Calculated properties

According to vdW-DF-cx, rhombohedral Zr$_{2}$AsTe$_{2}$ (R$\bar{3}$m) has an atomic volume of 25.1 A^3/atom.